Task: estimate the SCAN result for CrMn3Ni2 (space group Amm2) (at 8 GPa).
Answer: electronic density of states near the Fermi level (within about 0.2 eV) 1.196 states/eV per atom

Q: What does DFT-PBEsol give for GeAs2O7 (space group P63/m) (lattice parameters set to SiAs2O7 values)?
A: The CBM effective mass is 0.45 m₀.

Task: estimate the DFT (r2SCAN) result for SrAu2Ga2 (space group P4/nmm).
Answer: unit-cell parameter a 4.499 Å, cell length c 10.55 Å, mass density 9.652 g/cm3 and average nearest-neighbor distance 2.766 Å

Q: What does PET-MAD-S 1.6 (machine-learned potential) give for SrPdCl6 (space group R-3m) (remark: doubtful: it relaxed to a cell whose proportions differ from the given one's by over 8%)?
A: The elastic stiffness constant C44 is 20.54 GPa, the polycrystalline Poisson's ratio ν (Hill average) is 0.133, the vL (polycrystal) is 3.180 km/s, the isotropic aggregate VS is 2.068 km/s and the θD^el is 217.5 K.

Q: What does DFT (r2SCAN) give for Co2AlSi2 (space group P-3m1) ((0001) plane strained biaxially by -2%)?
A: The calculated bandgap energy is 0.00 eV.

Q: What does PET-OMat-S (machine-learned potential) give for Sc4AgNi2Zn (space group R-3m)?
A: The elastic stiffness constant C44 is 26.27 GPa, the polycrystalline Poisson's ratio ν (Hill average) is 0.355, the vL (polycrystal) is 4.777 km/s, the isotropic aggregate VS is 2.263 km/s and the θD^el is 291.1 K.

Q: What does DFT (r2SCAN) give for PbHgS2 (space group P3m1)?
A: The average volume per atom is 30.5 Å3/atom.

Q: What does hybrid DFT (HSE06) give for ordered Hf0.5Ti2.5C2 (space group P3m1) (pressure: 12 GPa)?
A: The average volume per atom is 11.8 Å3/atom.